First-principles data

[r²SCAN] rhombohedral PbCaNa2Cl6 (R3, #146), Br(Cl) (site 2 of 2), 1 out of 18: substitution energy = 0.4 eV
[r²SCAN-L] monoclinic CdPb4Te5 (C2/m, #12) (remark: doubtful): mean electron mass = 0.16 electron masses
[PBEsol+DMFT] CrRh2Pt3 (Cm): largest lasting moment of a d shell in the paramagnet = 1.463 μB, largest instantaneous moment of a d shell = 2.535 μB, mass enhancement of the quasiparticles = 1.559
[GGA-PBEsol] orthorhombic Nb2TiSi6 (C222, #21): elastic Debye temperature = 707.4 K
[r²SCAN] CaHfO3 (Imma): lattice constant a = 5.702 Å, lattice constant b = 7.955 Å, lattice constant c = 5.642 Å
[r²SCAN] tetragonal Ag3Te2 (P-42_1m, #113), (001) slab, d_slab = 5.1 Å: surface energy = 0.3 J/m²
[PBEsol+D3(BJ)] triclinic Tl12Li3S2F13 (P1, #1), pair in the far arrangement: computed widest gap near the Fermi level = 2.208 eV, computed gap between filled and empty levels = 2.208 eV
[PET-OMat-S (machine-learned potential)] tetragonal Ta3B2 (P4/mbm, #127), Sb(Ta) (12-fold site), 1 out of 18: substitution energy = 3.1 eV